Simulation summary

## GeSb2SeTe3, sheet, strained +1.2% along both in-plane axes
DFT (PBEsol) results
remark: doubtful
electron affinity: 5.01 eV

## BiSbSeTe2, sheet
DFT (PBEsol) results
remark: doubtful
electron affinity: 4.66 eV

## InGaSe2 (indium gallium selenide), sheet
r2SCAN+SOC results
remark: doubtful
electron affinity: 4.10 eV

## In2Te3, sheet
PBE+D3 results
electron affinity: 4.10 eV

## BiSb3S6, sheet
DFT (PBE) results
remark: doubtful
electron affinity: 5.13 eV

## In2ClBr, sheet, +2% biaxial strain in its plane
DFT (PBEsol) results
remark: doubtful
electron affinity: 2.79 eV

## SnO2, sheet
DFT (PBE) results
electron affinity: 5.76 eV

## InSbS3, sheet
DFT (PBE) results
remark: doubtful
electron affinity: 5.27 eV

## Cd2AsBr, sheet
hybrid DFT (HSE06) results
remark: doubtful
electron affinity: 4.37 eV

## germanium selenide, sheet, strained -1.5% along both in-plane axes
r2SCAN+rVV10 results
electron affinity: 3.25 eV

## In3TeSeS, sheet
HSE06@PBE results
electron affinity: 4.07 eV

## GaS, sheet
hybrid DFT (HSE06) results
electron affinity: 3.34 eV

## Sn2GeMgO4, sheet
HSE06@PBE results
remark: doubtful
electron affinity: 1.96 eV

## In2GaSe3 (indium gallium selenide), sheet, +0.5% uniaxial strain along the shortest lattice vector
WC results
electron affinity: 4.05 eV

## SnSSe, sheet
DFT (PBEsol) results
remark: doubtful
electron affinity: 5.39 eV

## Sn4Se4TeS3, sheet
DFT (PBE) results
electron affinity: 5.21 eV